According to r2SCAN-L, Ba2CaNbSe6 (C2/m) (remark: doubtful: it includes the strain energy of another functional's geometry) has an E_form of -1.54 eV atom⁻¹.
According to PBEsol, ordered ScGa0.5Al0.5 (Fm-3m) has an E_form of -0.54 eV atom⁻¹.
According to N12, Ti2WC2Si (P63mc) has an E_form of -0.70 eV atom⁻¹.
At the r2SCAN level, La2Ga3C (Imm2) shows an E_form of -0.37 eV atom⁻¹.
According to OFR2, Mg3YCu4 (P4/mmm) has an E_form of -0.07 eV atom⁻¹.
At the PET-OMAD-S+D3(BJ) (machine-learned potential) level, Cu2GaAlTe4 (I-42m) shows an E_form of -0.16 eV atom⁻¹.
According to r2SCAN, CGeSi4 (Imm2) has an E_form of 0.25 eV atom⁻¹.
According to BEEF-vdW, HfNbGe2 (R-3m) has an E_form of -0.30 eV atom⁻¹.
At the PET-OMat-S (machine-learned potential) level, TaHfMo4 (P-3m1) shows an E_form of -0.04 eV atom⁻¹.
According to r2SCAN, Cu3SbTe3S (R3m) has an E_form of -0.12 eV atom⁻¹.
According to rSCAN, Hf4AlSiC2 (P-6m2) has an E_form of -0.85 eV atom⁻¹.
At the PET-OMat-S (machine-learned potential) level, InSn (P4/mmm) shows an E_form of 0.01 eV atom⁻¹.
According to MS-PBEl, Zr2Ta3Ir (R-3m) has an E_form of -0.42 eV atom⁻¹.
At the r2SCAN level, Be3Zn3S4Te2 (P3m1) shows an E_form of -0.82 eV atom⁻¹.
At the HSE06 level, Ti4ZnC2P (P-6m2) shows an E_form of -0.90 eV atom⁻¹.
According to PET-MAD-S 1.6 (machine-learned potential), HfTaNbMo3 (Cmm2) has an E_form of -0.02 eV atom⁻¹.
At the SevenNet-0 (machine-learned potential) level, ZrNbMo (Imma) shows an E_form of -0.08 eV atom⁻¹.
According to PET-OMat-S (machine-learned potential), VRh (P2/m) has an E_form of -0.38 eV atom⁻¹.
At the r2SCAN level, ordered AlSb0.75As0.25 (R-3m) shows an E_form of -0.02 eV atom⁻¹.
At the r2SCAN+D3(BJ)-ATM level, Y2VBiO8 (I-4m2) (remark: doubtful: it includes the strain energy of another functional's geometry) shows an E_form of -2.67 eV atom⁻¹.
According to LDA, Y2Mn2FeCoGe4 (C222) (remark: doubtful: it includes the strain energy of another functional's geometry) has an E_form of -0.45 eV atom⁻¹.
At the HSE06 level, NaLiCa2SbP (Pm) shows an E_form of -0.92 eV atom⁻¹.
According to HSE06, Fe3Ag3O4 (R-3m) (remark: not the ground state) has an E_form of -0.44 eV atom⁻¹.
According to PBEsol+D3(BJ), BaAgBiSe3 (P21/m) (remark: doubtful: it includes the strain energy of another functional's geometry) has an E_form of -0.84 eV atom⁻¹.